monoclinic AgGaSeTe [Cc], at 3 GPa by r2SCAN → calculated smallest direct gap 0.928 eV
monoclinic Y2Cu3In [Cm] by PBEsol → lowest optical phonon at the zone centre (negative if imaginary) 87.81 cm⁻¹, electron-phonon coupling constant λ 0.603, electrons' mean free path at 300 K 3.335 nm
PdSe2 [Pnnm] by WC → density of states within about 0.2 eV of the Fermi level 0.542 states/eV per atom
orthorhombic ordered ZnS0.8Se0.2 [Imm2] by HSE06 → calculated band gap 2.99 eV
cubic Sr2AgAs [Fm-3m] by BEEF-vdW (remark: without LO-TO splitting) → highest zone-center phonon frequency 116 cm-1
orthorhombic ZrSi2CGe2 [Imm2], -3% biaxial strain in the (100) plane by PBEsol (remark: without LO-TO splitting) → highest zone-center phonon frequency 780 cm-1
rhombohedral CdHgZn5S7 [R3m] by r2SCAN → volume 21.2 Å³/atom
zinc orthosilicate-III [Pnma] by HSE06 → calculated band gap 4.71 eV; vs measured: Zn2SiO4 (willemite, R-3): band gap = 5.4 eV